Simulation summary

Within r2SCAN, the (111) surface plane of half-Heusler BiCoHf (no spin) (remark: may be polar) is found to have an E_surf of 1.72 J m⁻². The (103) surface plane of chalcopyrite magnesium germanium diarsenide was studied in r2SCAN+rVV10, where its E_surf equals 0.86 J m⁻². The (001) surface plane of Ruddlesden-Popper ZrBa2O4 (space group I4/mmm) was studied in r2SCAN+rVV10, where its E_surf equals 0.74 J m⁻². Within r2SCAN+rVV10, the (01-11) surface plane of Ni2ZrCaAs2 (space group P-3m1) (no spin) is found to have an E_surf of 1.51 J m⁻².